Q: What does DFT-r2SCAN give for a (11-20)-oriented surface of lutetium gallium oxide (LuGaO3) (R3c, rhombohedral) (thickness t = 5.4 Å)?
A: The mean NN distance is 1.945 Å, the slab thickness between the outermost nuclei is 4.300 Å and the smallest interatomic separation is 1.820 Å.

Task: estimate the DFT-PBE result for the (001) surface of Pd (Fm-3m) (9.8 Å film).
Answer: mean NN distance 2.768 Å, slab thickness between the outermost nuclei 7.799 Å and smallest interatomic separation 2.766 Å

Q: What does r2SCAN+D3(BJ) give for a two-dimensional structure of 3R-Nb2CS2 (number of layers: 2)?
A: The mean NN distance is 2.335 Å, the thickness t measured between outermost atomic centres is 14.16 Å and the mean layer spacing is 8.544 Å.

Q: What does DFT-PBE give for a (0001) film of Tl (about 14 Å thick, with In for the outermost Tl)?
A: The mean NN distance is 3.426 Å, the thickness t measured between outermost atomic centres is 10.88 Å and the distance from a substituted site to the nearest host atom in the film is 3.423 Å.

Task: estimate the DFT-PBEsol result for a (010)-oriented surface of molybdenum iron phosphide (MoFeP) (Pnma, orthorhombic) (thickness t = 7.3 Å) (remark: doubtful).
Answer: mean NN distance 2.294 Å, slab thickness between the outermost nuclei 5.672 Å and smallest interatomic separation 2.198 Å

Q: What does DFT-PBEsol give for the (010) surface of brookite TiO2 (Pbca) (9.2 Å film)?
A: The mean NN distance is 1.846 Å, the slab thickness between the outermost nuclei is 8.808 Å and the smallest interatomic separation is 1.783 Å.

Task: estimate the DFT-r2SCAN result for the (111) surface of Cu2O (Pn-3m) (4.8 Å film).
Answer: mean NN distance 1.831 Å, slab thickness between the outermost nuclei 3.892 Å and smallest interatomic separation 1.809 Å

Q: What does DFT-PBE give for a (10-10)-oriented surface of δ-Ni2Al3 (thickness t = 10.5 Å)?
A: The mean NN distance is 2.411 Å, the slab thickness between the outermost nuclei is 9.134 Å and the smallest interatomic separation is 2.342 Å.

Task: estimate the DFT-PBEsol result for a (110)-oriented surface of body-centered cubic V (thickness t = 6.3 Å).
Answer: mean NN distance 2.496 Å, slab thickness between the outermost nuclei 4.021 Å and smallest interatomic separation 2.496 Å

Task: estimate the DFT-PBEsol result for a (101)-oriented surface of tetragonal BaNi2As2 (I4/mmm, tetragonal) (thickness t = 11.6 Å).
Answer: mean NN distance 2.484 Å, slab thickness between the outermost nuclei 10.57 Å and smallest interatomic separation 2.252 Å

Q: What does DFT-PBEsol give for a (10-10)-oriented surface of wurtzite BeO (thickness t = 7.0 Å)?
A: The mean NN distance is 1.567 Å, the slab thickness between the outermost nuclei is 5.374 Å and the smallest interatomic separation is 1.504 Å.

Task: estimate the DFT-PBEsol result for a (110)-oriented surface of chalcopyrite MgSiAs2 (thickness t = 8.4 Å).
Answer: mean NN distance 2.387 Å, slab thickness between the outermost nuclei 7.179 Å and smallest interatomic separation 2.243 Å

Q: What does DFT-PBEsol give for a (010)-oriented surface of AgGaSeTe (Cm, monoclinic) (thickness t = 7.9 Å)?
A: The mean NN distance is 2.537 Å, the slab thickness between the outermost nuclei is 7.940 Å and the smallest interatomic separation is 2.421 Å.

Task: estimate the DFT (LDA) result for a (001)-oriented surface of cubic ZrOS (thickness t = 11.3 Å).
Answer: mean NN distance 2.166 Å, slab thickness between the outermost nuclei 9.683 Å and smallest interatomic separation 1.889 Å

Q: What does DFT-PBEsol give for a (100)-oriented surface of Hg2In intermetallic (I4/mmm, tetragonal) (thickness t = 5.5 Å)?
A: The mean NN distance is 3.121 Å, the slab thickness between the outermost nuclei is 4.013 Å and the smallest interatomic separation is 3.103 Å.

Q: What does DFT-PBEsol give for the (100) surface of TaPtSi2 (Pmn21) (5.2 Å film)?
A: The mean NN distance is 2.450 Å, the slab thickness between the outermost nuclei is 3.844 Å and the smallest interatomic separation is 2.350 Å.

Q: What does DFT-PBEsol give for a (10-10)-oriented surface of gallium nitride (GaN) (thickness t = 5.5 Å)?
A: The mean NN distance is 1.844 Å, the slab thickness between the outermost nuclei is 3.645 Å and the smallest interatomic separation is 1.818 Å.

Q: What does DFT-PBEsol give for a (110)-oriented surface of vacancy-ordered double perovskite Cs2PtBr6 (Fm-3m, cubic) (thickness t = 7.5 Å)?
A: The mean NN distance is 2.724 Å, the slab thickness between the outermost nuclei is 7.056 Å and the smallest interatomic separation is 2.463 Å.

Q: What does PBE+D3(BJ) give for a two-dimensional structure of tantalum tungsten sulfide (TaWS4) (Cm, monoclinic) (layer number N = 1)?
A: The mean NN distance is 2.428 Å, the thickness t measured between outermost atomic centres is 3.153 Å, the unit-cell parameter a is 3.244 Å and the b is 5.629 Å.

Q: What does DFT-PBE give for a (110)-oriented surface of L10 AuCu (thickness t = 10.3 Å)?
A: The mean NN distance is 2.681 Å, the slab thickness between the outermost nuclei is 8.190 Å and the smallest interatomic separation is 2.658 Å.

Q: What does PBE+D3(BJ) give for a sheet of WMoS4 (Cm) (2 layers)?
A: The mean NN distance is 2.403 Å, the thickness t measured between outermost atomic centres is 9.188 Å and the mean layer spacing is 6.045 Å.

Q: What does PBE+D3(BJ) give for a two-dimensional structure of hafnium titanium selenide (Hf2TiSe6) (R-3, rhombohedral) (layer number N = 1)?
A: The mean NN distance is 2.602 Å, the thickness t measured between outermost atomic centres is 3.155 Å and the unit-cell parameter a is 6.336 Å.

Task: estimate the DFT-PBEsol result for a (100)-oriented surface of palladium fluoride (PdF4) (I4_1md, tetragonal) (thickness t = 6.6 Å).
Answer: mean NN distance 1.895 Å, slab thickness between the outermost nuclei 6.083 Å and smallest interatomic separation 1.850 Å

Task: estimate the DFT-PBEsol result for a (100)-oriented surface of AgCu2AuSn2 intermetallic (I4mm, tetragonal) (thickness t = 4.1 Å).
Answer: mean NN distance 2.565 Å, slab thickness between the outermost nuclei 3.944 Å and smallest interatomic separation 2.484 Å

Task: estimate the DFT-PBEsol result for a (11-20)-oriented surface of ZnSiN2 (P3m1, trigonal) (thickness t = 7.6 Å).
Answer: mean NN distance 1.765 Å, slab thickness between the outermost nuclei 6.673 Å and smallest interatomic separation 1.638 Å

Task: estimate the PBE+D3(BJ) result for a sheet of HfNbS4 (P2/m) (2 layers).
Answer: mean NN distance 2.487 Å, thickness t measured between outermost atomic centres 8.789 Å and mean layer spacing 5.754 Å

Q: What does DFT-PBEsol give for a (100)-oriented surface of titanium molybdenum nitride (Ti4MoN5) (C2/m, monoclinic) (thickness t = 4.3 Å)?
A: The mean NN distance is 1.935 Å, the slab thickness between the outermost nuclei is 3.252 Å and the smallest interatomic separation is 1.902 Å.

Task: estimate the DFT-PBE result for a (001) film of AuSn4 (about 10 Å thick, with Pb for the outermost Sn).
Answer: mean NN distance 2.845 Å, thickness t measured between outermost atomic centres 9.041 Å and distance from a substituted site to the nearest host atom in the film 2.854 Å

Task: estimate the DFT-PBE result for the (110) surface of HfSiO4 (I41/amd) (4.7 Å film).
Answer: mean NN distance 1.745 Å, slab thickness between the outermost nuclei 4.281 Å and smallest interatomic separation 1.657 Å

Task: estimate the DFT-PBEsol result for a (11-20)-oriented surface of lithium niobium bismuth oxide (Li2NbBiO6) (R-3, rhombohedral) (thickness t = 5.2 Å).
Answer: mean NN distance 1.938 Å, slab thickness between the outermost nuclei 4.716 Å and smallest interatomic separation 1.759 Å

Task: estimate the DFT-PBE result for a (100)-oriented surface of PbSi4Ge5 (I-4m2, tetragonal) (thickness t = 4.1 Å).
Answer: mean NN distance 2.457 Å, slab thickness between the outermost nuclei 3.626 Å and smallest interatomic separation 2.358 Å

Task: estimate the DFT-PBEsol result for the (001) surface of anatase-type ZrO2 (I41/amd) (8.0 Å film).
Answer: mean NN distance 2.066 Å, slab thickness between the outermost nuclei 6.321 Å and smallest interatomic separation 2.060 Å